Simulation summary

Q: What does r2SCAN+rVV10 give for amorphous 45.6SnO2-43.3ZnO-11.1Ga2O3 (mol%) (remark: a learned potential made the glass)?
A: The electronic dielectric constant is 4.11 and the static dielectric constant is 14.9.